Computed values

r²SCAN run on tetragonal Lu2UO6 in P42/mnm, tetragonal finished: bulk modulus = 163 GPa
r²SCAN run on tetragonal PrPtSi in I41md, tetragonal finished: bulk modulus = 121 GPa